| compound | case | method | remark | E_vac − E_CBM [eV] |
|---|---|---|---|---|
| InS | sheet, two layers, turned 180°, S over a hollow | MS2 | - | 4.59 |
| AsSbSe2Te | sheet, two layers, parallel, Se over As | PBE+D3 | doubtful | 4.61 |
| Bi2Te3 | 2D slab, double layer, interlayer rotation 180°, Te over a subsurface Te site | RPBE+D3 | doubtful | 3.57 |
| MoTe2 | 2D slab, 2L, θ = 180°, Te-over-hollow registry | vdW-DF-cx | - | 3.91 |
| PtSe2 | 2D slab, bilayer, parallel stacking, Se over Se | PBE | - | 4.35 |
| WTe2 | 2D slab, parallel-stacked bilayer, Te on top of W | LDA | doubtful | 3.24 |
| BiSbTe3 | 2D slab, double layer, interlayer rotation 180°, Te over a subsurface Te site | HSEsol | doubtful | 4.28 |
| GeC | 2D slab, double layer, interlayer rotation 180°, C–C eclipsed across the interface | revTPSS | - | 2.88 |
| MoS2 | 2D slab | PBE+D3(BJ) | - | 4.16 |
| MoSe2 | 2D slab, 2L, θ = 180°, Se-over-hollow registry | PBE+D3(BJ) | - | 3.90 |
| ZrS2 | 2D slab, double layer, interlayer rotation 180°, S–S eclipsed across the interface | PBE+rVV10L | - | 5.46 |
| PtSSe | 2D slab, parallel-stacked bilayer, S on top of Pt | HSE06 | doubtful | 4.00 |
| CdBr2 | 2D slab, parallel-stacked bilayer, Br on top of Cd | LDA | - | 4.25 |
| InTe | sheet, two layers, parallel, Te over Te | PBE+D3(BJ) | - | 3.96 |
| Bi2Te2Se | 2D slab, bilayer, parallel stacking, Te over Te | rSCAN | - | 4.46 |
| ordered In0.5Ga0.5Se | 2D slab, double layer, interlayer rotation 180°, Se–Se eclipsed across the interface | PBE+D3 | doubtful | 4.30 |
| SnS2 | 2D slab, parallel-stacked bilayer with S directly above non-interfacial S | HSEsol | - | 5.08 |
| ordered In0.5Ga0.5Te | 2D slab | PBE+D3(BJ) | doubtful | 4.01 |
| GeSb2Se4 | 2D slab | LDA | doubtful | 4.80 |
| HfSe2 | 2D slab, two monolayers stacked with a 180° twist, selenium above hafnium | PBE+D3(BJ) | - | 5.57 |
| PtO2 | 2D slab, double layer, interlayer rotation 180°, O–O eclipsed across the interface | vdW-DF-C09 | - | 5.53 |
| Bi2Se2Te | 2D slab, double layer, interlayer rotation 180°, Se–Se eclipsed across the interface | r2SCAN | - | 4.69 |
| MoSeTe | 2D slab, parallel-stacked bilayer, Te on top of Se | HSE06@PBE | doubtful | 4.36 |
| PbCl2 | 2D slab, parallel-stacked bilayer with Cl directly above non-interfacial Cl | r2SCAN | - | 4.22 |
| PbBr2 | 2D slab, bilayer, parallel stacking, Br over Br | PBEsol | - | 4.31 |
| CdCl2 | 2D slab, parallel-stacked bilayer, Cl on top of Cd | HSE06@PBE | - | 3.82 |
| GaSe | 2D slab, double layer, interlayer rotation 180°, Se–Se eclipsed across the interface | r2SCAN+D3(BJ) | - | 3.70 |
| BSb | 2D slab | HSE06 | - | 4.14 |
| Cd2AsI | sheet, two layers, turned 180°, I over a hollow | HSE06@PBE | doubtful | 3.84 |
| CdSc2Se4 | sheet | PBEsol | - | 4.31 |
| ordered GaTe0.5Se0.5 | 2D slab | PBE+D3(BJ) | doubtful | 3.81 |
| InGaSSe | sheet, two layers, turned 180°, Se over S | HSE06@PBE | doubtful | 4.40 |